Calculated properties

According to GGA-PBEsol, RuNiSi₂ (#31) has a G_VRH of 119.3 GPa, an E_Hill of 301.5 GPa, a Voigt-Reuss-Hill Poisson ratio ν_VRH of 0.264, a longitudinal wave velocity of the polycrystalline aggregate of 7.235 km s⁻¹, a transverse elastic wave velocity in the polycrystal of 4.098 km s⁻¹ and a Debye temperature derived from elastic moduli of 582.7 K.
At the SevenNet-l3i5 (machine-learned potential) level, CoNi₃O₆ (#146) shows a G_VRH of 49.98 GPa, an E_Hill of 137.4 GPa, a maximum zone-centre phonon frequency ω_max of the modelled cell of 525.1 1/cm, an enthalpy of mixing ΔH_mix from the R-3c end members Ni₂O₃ and Co₂O₃ of -58.85 meV per atom, a Voigt-Reuss-Hill Poisson ratio ν_VRH of 0.375 and a longitudinal wave velocity of the polycrystalline aggregate of 6.514 km s⁻¹.